Within r²SCAN, trigonal B10 S2 Zr7 (P3̄m1, No. 164) is found to have an electrical resistivity of a square nanowire 8 nm wide at 300 K (r2SCAN) of 28.1 uOhm cm.